Formula & Space group & System & Theory & Remark & Substitution energy E$_{sub}$ [eV] \\
\hline
monoclinic Ru$_2$As$_3$P & #6 & Re replacing Ru (next to 5 As and 1 P), 1 in every 8 substituted & HSE & doubtful: it includes the strain energy of another functional's geometry & 1.61 \\